formula & system & method & remark & highest filled level relative to the polar Pca21 film's (aligned at the anions) [eV] & lowest empty level relative to the polar Pca21 film's (aligned at the anions) [eV] \\
\hline
charge-compensated Gd-doped tetragonal HfO$_2$ (P42/nmc) with Gd on 6.25% of cation sites and vacancies on 1.56% of O sites & in-plane cell vectors of the polar phase's (001) plane scaled by +3% biaxial strain, own orientation of lowest energy, one special quasi-random Hf$_{30}$Gd$_2$O$_{63}$ cell & HSE06 on r²SCAN+rVV10 geometries & not checked against measurements; the tetragonal cell is distorted, and is tetragonal only on average; 4f levels left out & -0.07 & 1.10 \\
La-doped antipolar orthorhombic Pbca HfO$_2$ with 6.25% La on the cation sites and 1.56% charge-compensating O vacancies on the O sites & in-plane cell vectors of the polar phase's (111) plane scaled by -2% biaxial strain, own orientation of lowest energy, one special quasi-random Hf$_{30}$La$_2$O$_{63}$ cell & HSE06 on r²SCAN+rVV10 geometries & not checked against measurements & 0.01 & -0.04 \\
centrosymmetric orthorhombic (Pbcn) HfO$_2$ with Nd dopants on 6.25% of the metal sites and dopant-compensating vacancies on 1.56% of the O sites & in-plane cell vectors of the polar phase's (001) plane scaled by -2% biaxial strain, own orientation of lowest energy, one special quasi-random Hf$_{30}$Nd$_2$O$_{63}$ cell & HSE06 on r²SCAN+rVV10 geometries & not checked against measurements; 4f levels left out & -0.28 & -0.38 \\
HfO$_2$ (Pbcn, SG 60) with cerium at 6.25% of cation sites & in-plane cell vectors of the polar phase's (001) plane scaled by +1% biaxial strain, own orientation of lowest energy, one special quasi-random Hf$_{30}$Ce$_2$O$_{64}$ cell & HSE06 on r²SCAN+rVV10 geometries & not checked against measurements & -0.26 & -0.21 \\